Simulation summary

Compound, Symmetry, Theory, Result
Cs2CaEuSb2, P-4m2, r2SCAN+rVV10, volume 43.9 Å³/atom
Ta2MnF12, P-1, HSE06, calculated least direct gap 5.53 eV; calculated band gap with spin-orbit coupling 5.37 eV
In2CaP2, P6_3/mmc, r2SCAN, bulk over shear modulus 1.51; longitudinal sound speed 5.05 km/s; transverse sound speed 2.99 km/s; mean sound speed 3.31 km/s; Debye temperature 338 K; minimum lattice thermal conductivity 0.72 W/(m K)
SrCaCuP2O8, P-1, HSE06, sizes of the largest moments within atomic spheres (Cu) 0.77 μB
HgCd2In2Br6, P2/m, r2SCAN+rVV10, interband ε2 (3 eV) 1.7; interband ε2 (5 eV) 6.1
AlGaZn4, F-43m, r2SCAN, colour CIELAB (L*) 97; colour CIELAB (a*) 0.00; colour CIELAB (b*) 1; colour CIELAB (C*) 1
Ru5Zr3B2, P4/mbm, r2SCAN, colour CIELAB (L*) 78; colour CIELAB (a*) -2; colour CIELAB (b*) -3; colour CIELAB (C*) 3
C19H15ClN4O, Cc, r2SCAN+rVV10, energy above hull 242 meV/atom; cohesive energy 5.18 eV/atom; density 1.45 g/cm³